Calculated properties

| Crystal | Space group | Functional | Result |
|---|---|---|---|
| TlSbBr4 | C2/c | r2SCAN+rVV10 | mean Bader charge (Tl) 0.71 e; mean Bader charge (Sb) 1.37 e; mean Bader charge (Br) -0.52 e |
| BaMgMnF7 | P2_1/c, monoclinic | r2SCAN+U | mean Bader charge (Ba) 1.77 e; mean Bader charge (Mg) 1.79 e; mean Bader charge (Mn) 2.05 e; mean Bader charge (F) -0.80 e |
| CuS2Cl | P21/c | r2SCAN+rVV10 | mean Bader charge (Cu) 0.68 e; mean Bader charge (S) -0.03 e; mean Bader charge (Cl) -0.62 e |
| CaMnO2 | Fd-3m, cubic | r2SCAN+U | mean Bader charge (Ca) 1.51 e; mean Bader charge (Mn) 1.47 e; mean Bader charge (O) -1.49 e |